Computed values

## InAlP₂ (P-4m2), Ge at the Al position (Ge_Al)
r2SCAN meta-GGA results
remark: this charge state isn't settled
Bader charge of the Ge atom in charge state +1: 0.80 e
Bader charge of the Ge atom in charge state -1: 0.57 e